Calculated properties

an O vacancy with added H near the interface of amorphous Al2O3 on bixbyite In2O3(001), 2.4 Å into the bixbyite In2O3 from interface 1 / HSE06 hybrid DFT (remark: one site in one model; the passivant doesn't stay bonded at the defect; its depth differs with its charge; this method missed its lab check) / (+3/+1) charge-transition level measured from the valence-band top of bixbyite In₂O₃: 2.48 eV